DFT results

Compound, Case, Functional, Remark, Result
polar orthorhombic (Pca21) HfO2 with Mg on 6.25% of the cation sites and compensating vacancies on 3.12% of the O sites, "(111) film at 0% biaxial strain, one quasi-random Hf30Mg2O62 cell", PBEsol, not checked against measurements, "mean strain-clamped static permittivity, electronic plus ionic 21.9; film k value (static, out-of-plane, fixed strain) 22.4; mean electronic dielectric constant 4.98; ε_a at fixed strain (static, long axis) 19.4; clamped static relative permittivity along b 23.2; static k value along the polar c axis at fixed strain 23.1"
monoclinic (P21/c) Hf0.5Zr0.5O2 with Ti on 6.25% of the cation sites, "clamped to the polar phase's (111) plane at +1% biaxial strain, in its own lowest orientation, one quasi-random Hf15Zr15Ti2O64 cell", r2SCAN+rVV10, not checked against measurements, "mean strain-clamped static permittivity, electronic plus ionic 21.2; static permittivity normal to the film at fixed strain, with its long axis at about 55° to the film's normal, its twofold axis at about 55° to the film's normal and the normal within its obtuse angle 22.8; mean electronic dielectric constant 5.03; smallest principal value of ε_r^S (static) 17.9; median principal value of the static relative permittivity tensor, constant strain 22.3; highest principal static relative permittivity at constant strain 23.6"
Ruddlesden-Popper Ca2HfO4, "(001) film at +2% biaxial strain, space group Pbca, the ideal Ruddlesden-Popper cell's axes a ≤ b, single domain at 0 K and fixed strain", r2SCAN+rVV10 with PBEsol's Born charges and ε∞, not checked against measurements, directionally averaged static relative permittivity ε_r 19.6; static dielectric constant perpendicular to the film 12.8; zero-frequency relative permittivity along a 23.0; b-axis static dielectric constant 23.0; static k value in the c direction 12.8
t-HfO2:Tm (P42/nmc) with 12.5% Tm on the cation sublattice and 3.12% charge-compensating V_O on the O sublattice, "cell and ions relaxed to zero stress, single Hf28Tm4O62 SQS cell", r2SCAN+rVV10, "this method missed its lab check; the tetragonal cell is distorted, and is tetragonal only on average; the cell is held, and may deform if free; the atoms moved further after the cell was relaxed, which leaves some stress; nearer to cubic than to tetragonal", "mean strain-clamped static permittivity, electronic plus ionic 25.5; smallest principal value of ε_r^S (static) 23.8; median principal value of the static relative permittivity tensor, constant strain 24.7; highest principal static relative permittivity at constant strain 28.0"
t-HfO2:Sc (P42/nmc) with 6.25% Sc on the cation sublattice and 1.56% charge-compensating V_O on the O sublattice, "in-plane lattice fixed to the polar phase's (001) plane at 0% biaxial strain, most stable orientation of this phase, one Hf30Sc2O63 special quasirandom structure", PBEsol, "the same calculation in r2SCAN+rVV10 missed its lab check; the tetragonal cell is distorted, and is tetragonal only on average", "mean strain-clamped static permittivity, electronic plus ionic 28.8; static ε^S_33 in the film frame, with the fourfold axis in the film plane 33.5; smallest principal value of ε_r^S (static) 20.1; median principal value of the static relative permittivity tensor, constant strain 32.5; highest principal static relative permittivity at constant strain 33.7"
"polar orthorhombic (Pca21) HfO2 with La on 6.25% of the cation sites, Si on 3.12% of the cation sites and compensating vacancies on 1.56% of the O sites", "stress-free, one quasi-random Hf29La2SiO63 cell", LDA, a more distorted form of the stress-free polar phase is lower, "mean strain-clamped static permittivity, electronic plus ionic 22.5; ε_a at fixed strain (static, long axis) 19.3; clamped static relative permittivity along b 24.7; static k value along the polar c axis at fixed strain 23.4"
monoclinic (P21/c) ZrO2 with Ce on 6.25% of the cation sites, "clamped to the polar phase's (001) plane at 0% biaxial strain, in its own lowest orientation, one quasi-random Zr30Ce2O64 cell", LDA, not checked against measurements, "mean strain-clamped static permittivity, electronic plus ionic 20.3; out-of-plane static permittivity at fixed strain, long axis along the film normal and twofold axis in plane 16.9; mean electronic dielectric constant 5.46; smallest principal value of ε_r^S (static) 16.7; median principal value of the static relative permittivity tensor, constant strain 21.3; highest principal static relative permittivity at constant strain 22.7"
anatase cell of 8 TiO2 units with 1 of its titanium atoms replaced by hafnium, "stress-free, space group P-42m, the ideal anatase cell's axes a ≤ b, single domain at 0 K and fixed strain", LDA, the same calculation in r2SCAN+rVV10 missed its lab check, directionally averaged static relative permittivity ε_r 48.5; zero-frequency relative permittivity along a 60.4; b-axis static dielectric constant 60.4; static k value in the c direction 24.6
t-ZrO2:Mg (P42/nmc) with 6.25% Mg on the cation sublattice and 3.12% charge-compensating V_O on the O sublattice, "in-plane lattice fixed to the polar phase's (111) plane at -2% biaxial strain, most stable orientation of this phase, one Zr30Mg2O62 special quasirandom structure", r2SCAN+rVV10, this method missed its lab check, "mean strain-clamped static permittivity, electronic plus ionic 34.7; clamped static out-of-plane κ for a fourfold axis about 55° to the film normal 37.5; smallest principal value of ε_r^S (static) 20.1; median principal value of the static relative permittivity tensor, constant strain 39.1; highest principal static relative permittivity at constant strain 45.0"
polar orthorhombic (Pca21) Hf0.5Zr0.5O2 with Ca on 6.25% of the cation sites and compensating vacancies on 3.12% of the O sites, "stress-free, one quasi-random Hf15Zr15Ca2O62 cell", r2SCAN+rVV10, -, "mean strain-clamped static permittivity, electronic plus ionic 22.8; ε_a at fixed strain (static, long axis) 19.9; clamped static relative permittivity along b 23.3; static k value along the polar c axis at fixed strain 25.2"
Ge-substituted HfO2 with the tetragonal P42/nmc structure and an Ge cation fraction of 18.8%, "cell and ions relaxed to zero stress, single Hf26Ge6O64 SQS cell", PBEsol, "the same calculation in r2SCAN+rVV10 missed its lab check; the tetragonal cell is distorted, and is tetragonal only on average", "mean strain-clamped static permittivity, electronic plus ionic 27.9; smallest principal value of ε_r^S (static) 17.1; median principal value of the static relative permittivity tensor, constant strain 26.5; highest principal static relative permittivity at constant strain 40.2"
rutile TiO2, "(101) film strained 50% of the way to the lattice of MoO2, space group P1, the ideal rutile cell's axes, single domain at 0 K and fixed strain", r2SCAN+rVV10 with PBEsol's Born charges and ε∞, this method missed its lab check; its symmetry isn't settled; undoped rutile TiO2 comes out much too soft, directionally averaged static relative permittivity ε_r 245; static dielectric constant perpendicular to the film 242; zero-frequency relative permittivity along a 165; b-axis static dielectric constant 197; static k value in the c direction 372